First-principles data

| Compound | Space group | experiment | Functional | Result |
|---|---|---|---|---|
| KClO3 | R3m, no. 160 | KClO3 (monoclinic, P21/m): density 2.32 g/cm³ (specific gravity) | GGA-PBE | theoretical density 2.22 g/cm3; E_hull (compound itself excluded from the hull) 78 meV/atom; energy of cohesion 3.06 eV/atom |
| AgAcO2 | R-3m | - | r²SCAN | computed direct band gap 3.22 eV |